Computed values

Compound; System; Method; Remark; Result
amorphous SiO₂ with 4.1 OH/nm²; band of the O-H stretch of hydrogen-bonded OH bonded to Si (one mode per cell) at the reacting site after the step O-H* + O-Si(nPr)Cl2* → (O)2Si(nPr)Cl* + HCl (earlier: Si(nPr)Cl3 binds at O-H and loses Cl as HCl), cell area 1.5 nm²; DFT (PBEsol); "one small patch, and a learned potential made the glass; the product may have lower forms"; avg. bond length (stretching bonds) 0.985 angstrom
bare Ru(0001); "band of the C-H stretch of CH3 bonded to N (the higher in wavenumber of 2 such; 2 modes per cell) at the reacting site before the step NMe2* → MeN=CH2* + H* (earlier: NMe2 is adsorbed alone), 1.0 nm² cell"; rev-vdW-DF2; -; avg. bond length (stretching bonds) 1.108 angstrom
pristine Cu(111); band of the symmetric C-H stretch of CH3 bonded to N (2 modes per cell) at the reacting site after the step SiMe3(NMe2) → SiMe3* + NMe2*, cell area 0.9 nm²; r2SCAN+rVV10; the product may have lower forms; "avg. bond length (stretching bonds) 1.102 angstrom; k∥ (Cartesian, interatomic, along the bond) 26.7 eV/Å²"
clean (0001) facet of hexagonal La₂O₃; band of the symmetric C-H stretch of CH3 bonded to Si (3 modes per cell) at the reacting site after the step SiMe3(NMe2) → SiMe3* + NMe2*, cell area 1.2 nm²; rev-vdW-DF2; the product may have lower forms; avg. bond length (stretching bonds) 1.105 angstrom